Computed values

amorphous InGaZnO4 (cooled at 270 K/ps), O atom (bonded to 2 In and 1 Ga; 3.07 Å from the defect) at interstitial H (charge +1; as a hydroxyl; nearest metals Zn at 2.6 Å, In at 2.6 Å, In at 2.7 Å, Ga at 3.4 Å and Ga at 3.4 Å)
functional: HSE06 on r²SCAN geometries
remark: such values missed their lab check; a learned potential made the glass
¹⁷O quadrupole coupling C_Q (eQV_zz/h): 5.78 MHz

amorphous In-Ga-Zn oxide (In:Ga:Zn = 1:3:2), O atom (bonded to 3 Ga at 1.86 to 1.89 Å) (the lower in coupling of 2 such), defect-free, quenched sample 4
functional: HSE06 on r²SCAN geometries
remark: such values missed their lab check; a learned potential made the glass
¹⁷O quadrupole coupling C_Q (eQV_zz/h): 6.22 MHz

amorphous Ga-Zn oxide (Ga:Zn = 2:1), O atom (bonded to 2 Ga and 1 Zn; 3.12 Å from the defect) at an O vacancy holding one H (charge +1; as H on metal; the missing O was bonded to 3 Ga; nearest metals Ga at 1.8 Å, Ga at 2.0 Å, Ga at 2.3 Å, Ga at 3.3 Å and Zn at 3.4 Å)
functional: LAK on r²SCAN geometries
remark: such values missed their lab check; a learned potential made the glass
¹⁷O quadrupole coupling C_Q (eQV_zz/h): 5.43 MHz

non-crystalline In–Ga–Zn oxide with [In]:[Ga]:[Zn] = 2:1:2, O atom (bonded to 1 In, 1 Ga and 1 Zn at 1.82 to 2.12 Å), defect-free, quenched sample 1
functional: HSE06 on r²SCAN geometries
remark: such values missed their lab check; a learned potential made the glass
¹⁷O quadrupole coupling C_Q (eQV_zz/h): 4.82 MHz

non-crystalline In–Ga–Zn oxide with [In]:[Ga]:[Zn] = 1:1:2, O atom (bonded to 1 In and 3 Zn at 1.97 to 2.25 Å), defect-free, quenched sample 3
functional: r²SCAN with semicore states
remark: such values missed their lab check; a learned potential made the glass
¹⁷O quadrupole coupling C_Q (eQV_zz/h): -4.62 MHz

non-crystalline In–Ga–Zn oxide with [In]:[Ga]:[Zn] = 3:1:1, O atom (bonded to 4 In at 2.12 to 2.35 Å), defect-free, quenched sample 2
functional: r²SCAN
remark: such values missed their lab check; a learned potential made the glass
¹⁷O quadrupole coupling C_Q (eQV_zz/h): 1.30 MHz
EFG tensor asymmetry: 0.24

a-In-Ga-O (cation ratio In:Ga = 1:1), O atom (bonded to 3 In and 1 Ga; 3.72 Å from the defect) at interstitial H (charge -1; as a hydroxyl; nearest metals Ga at 2.6 Å, In at 2.6 Å, In at 2.6 Å, In at 2.7 Å and In at 3.2 Å)
functional: LAK on r²SCAN geometries
remark: such values missed their lab check; a learned potential made the glass; it may ionize in a larger cell; metals trap two of the electrons, and in HSE06 such forms are almost never as stable as charge +1
¹⁷O quadrupole coupling C_Q (eQV_zz/h): 2.12 MHz

non-crystalline In–Ga–Zn oxide with [In]:[Ga]:[Zn] = 5:1:6, O atom (bonded to 1 In and 3 Zn; 3.05 Å from the defect) at interstitial H (charge +1; as a hydroxyl; nearest metals Zn at 2.4 Å, Zn at 2.6 Å, In at 2.7 Å, In at 2.9 Å and Zn at 3.0 Å)
functional: LAK on r²SCAN geometries
remark: such values missed their lab check; a learned potential made the glass; the sign means little, as η is near 1
¹⁷O quadrupole coupling C_Q (eQV_zz/h): -1.40 MHz

a-In-Ga-O (cation ratio In:Ga = 3:1), O atom (bonded to 2 In and 1 Ga; 3.54 Å from the defect) at interstitial H (charge +1; as a hydroxyl; nearest metals In at 2.6 Å, In at 2.7 Å, In at 2.8 Å, In at 2.9 Å and In at 3.0 Å)
functional: HSE06 on r²SCAN geometries
remark: such values missed their lab check; a learned potential made the glass; includes a lasting rearrangement of the glass
¹⁷O quadrupole coupling C_Q (eQV_zz/h): 5.55 MHz

amorphous Ga2O3 (a-Ga2O3), O atom (bonded to 4 Ga; 3.06 Å from the defect) at an O vacancy (charge 0; the missing O was bonded to 3 Ga; nearest metals Ga at 1.3 Å, Ga at 1.8 Å, Ga at 1.9 Å, Ga at 3.2 Å and Ga at 3.4 Å)
functional: LAK on r²SCAN geometries
remark: such values missed their lab check; a learned potential made the glass; includes a lasting rearrangement of the glass
¹⁷O quadrupole coupling C_Q (eQV_zz/h): 2.94 MHz

amorphous In2O3, O atom (bonded to 4 In; 3.94 Å from the defect) at an O vacancy (charge +2; the missing O was bonded to 4 In; nearest metals In at 2.1 Å, In at 2.2 Å, In at 2.9 Å, In at 3.0 Å and In at 3.9 Å)
functional: HSE06 on r²SCAN geometries
remark: such values missed their lab check; a learned potential made the glass
¹⁷O quadrupole coupling C_Q (eQV_zz/h): -2.09 MHz

amorphous In-Ga-Zn oxide (In:Ga:Zn = 5:1:3), O atom (bonded to 3 In; 2.70 Å from the defect) at interstitial H (charge -1; as a hydroxyl; nearest metals Zn at 2.6 Å, In at 2.6 Å, Zn at 3.0 Å, In at 3.0 Å and In at 3.2 Å)
functional: HSE06 on r²SCAN geometries
remark: such values missed their lab check; a learned potential made the glass; it may ionize in a larger cell; metals trap two of the electrons, and in HSE06 such forms are almost never as stable as charge +1; includes a lasting rearrangement of the glass
¹⁷O quadrupole coupling C_Q (eQV_zz/h): 6.35 MHz

amorphous In-Zn oxide (In:Zn = 1:3), O atom (bonded to 2 In and 2 Zn; 3.39 Å from the defect) at an O vacancy holding two H (charge +2; as one H on metal and a hydroxyl; the missing O was bonded to 1 In and 3 Zn; nearest metals Zn at 1.9 Å, Zn at 1.9 Å, In at 2.4 Å, Zn at 2.5 Å and Zn at 3.0 Å)
functional: r²SCAN
remark: such values missed their lab check; a learned potential made the glass; the sign means little, as η is near 1
¹⁷O quadrupole coupling C_Q (eQV_zz/h): 2.04 MHz
EFG tensor asymmetry: 0.98

a-In-Zn-O (cation ratio In:Zn = 1:1), O atom (bonded to 3 In and 1 Zn; 3.92 Å from the defect) at an O vacancy holding one H (charge +1; as H on metal; the missing O was bonded to 1 In and 3 Zn; nearest metals Zn at 1.9 Å, Zn at 2.0 Å, Zn at 2.2 Å, In at 2.4 Å and Zn at 3.0 Å)
functional: r²SCAN
remark: such values missed their lab check; a learned potential made the glass
¹⁷O quadrupole coupling C_Q (eQV_zz/h): 2.14 MHz
EFG tensor asymmetry: 0.74

amorphous In-Ga-Zn oxide (In:Ga:Zn = 1:1:4), O atom (bonded to 1 In and 3 Zn; 3.82 Å from the defect) at interstitial H (charge -1; as a hydroxyl; nearest metals Zn at 2.5 Å, Zn at 2.5 Å, Zn at 2.5 Å, Zn at 2.6 Å and Zn at 3.1 Å)
functional: r²SCAN
remark: such values missed their lab check; a learned potential made the glass; metals trap two of the electrons, and in HSE06 such forms are almost never as stable as charge +1
¹⁷O quadrupole coupling C_Q (eQV_zz/h): 1.30 MHz
EFG tensor asymmetry: 0.78

a-In-Ga-O (cation ratio In:Ga = 2:1), O atom (bonded to 2 In and 1 Ga; to 3 In and 1 Ga without the defect; 2.21 Å from the defect) at an O vacancy (charge +2; the missing O was bonded to 3 In and 1 Ga; nearest metals Ga at 2.1 Å, In at 2.4 Å, In at 2.6 Å, Ga at 3.2 Å and In at 3.3 Å)
functional: HSE06 on r²SCAN geometries
remark: such values missed their lab check; a learned potential made the glass; the sign means little, as η is near 1
¹⁷O quadrupole coupling C_Q (eQV_zz/h): -3.83 MHz